DFT results

BiSeO (I4/mmm) was studied in BEEF-vdW, where its orientationally averaged effective hole mass (harmonic average) equals 0.650 m0.
Rb$_2$BaSrSb$_2$ (P$\bar{4}$m2, no. 115) was studied in DFT (LDA), where its orientationally averaged effective hole mass (harmonic average) equals 0.940 m0.
BiRhI$_6$ (C2, no. 5) was studied in DFT (LDA), where its orientationally averaged effective hole mass (harmonic average) equals 1.027 m0.
Within DFT-PBEsol, Li$_2$MgZnH$_6$ (R3, no. 146) (remark: doubtful) is found to have an orientationally averaged effective hole mass (harmonic average) of 1.374 m0.
SrCuYS$_3$ (Cmcm, no. 63) was studied in DFT-PBEsol, where its orientationally averaged effective hole mass (harmonic average) equals 0.572 m0.
Within PBEsol+D3(BJ), CsKRbBiF$_6$ (R3, no. 146) (remark: doubtful) is found to have an orientationally averaged effective hole mass (harmonic average) of 2.891 m0.
AlInNb$_2$O$_8$ (Cm, no. 8) was studied in DFT (LDA), where its orientationally averaged effective hole mass (harmonic average) equals 2.599 m0.
As$_2$SnSe$_5$ (P1, no. 1) was studied in rVV10, where its orientationally averaged effective hole mass (harmonic average) equals 0.944 m0, its modulus of rigidity (Hill average) equals 7.15 GPa, its E$_{Hill}$ equals 18.45 GPa and its polycrystalline Poisson's ratio ν (Hill average) equals 0.291.
Within HLE16, SbSAt (P2$_1$/m, no. 11) is found to have an orientationally averaged effective hole mass (harmonic average) of 1.150 m0.
CdZn$_2$SeTe$_2$ (I$\bar{4}$m2, no. 119) was studied in TASK, where its orientationally averaged effective hole mass (harmonic average) equals 0.292 m0.
Ba4CaSe5 (I4/mmm) was studied in LDA (VWN), where its orientationally averaged effective hole mass (harmonic average) equals 0.480 m0.
Mg$_2$Zn$_4$Se$_3$S$_2$Te (P1, no. 1) was studied in SOGGA, where its orientationally averaged effective hole mass (harmonic average) equals 0.380 m0.
Zn$_2$GeSiN$_4$ (I$\bar{4}$2m, no. 121) was studied in DFT (r2SCAN), where its orientationally averaged effective hole mass (harmonic average) equals 1.265 m0.
Within GAM, TaNb$_3$Co$_4$Si$_4$ (P$\bar{4}$3m, no. 215) is found to have an orientationally averaged effective hole mass (harmonic average) of 0.600 m0, a modulus of rigidity (Hill average) of 123.7 GPa, an E$_{Hill}$ of 310.7 GPa, a highest Γ-point phonon frequency of the simulation cell of 389.8 cm-1, a ΔH$_{mix}$ relative to NbCoSi (F$\bar{4}$3m) and TaCoSi (F$\bar{4}$3m) of -0.210 meV/atom and a polycrystalline Poisson's ratio ν (Hill average) of 0.256.
FrRb$_3$Br$_4$ (Cmmm, no. 65) was studied in DFT-PBEsol (remark: doubtful), where its orientationally averaged effective hole mass (harmonic average) equals 1.486 m0.
KRb3Li2Bi2 (Pm) was studied in HISS, where its orientationally averaged effective hole mass (harmonic average) equals 1.972 m0, its modulus of rigidity (Hill average) equals 6.93 GPa, its E$_{Hill}$ equals 17.63 GPa, its highest Γ-point phonon frequency of the simulation cell equals 421.2 cm-1, its ΔH$_{mix}$ relative to Rb$_2$LiBi (Cmcm) and K$_2$LiBi (Cmcm) equals 2.086 meV/atom and its polycrystalline Poisson's ratio ν (Hill average) equals 0.272.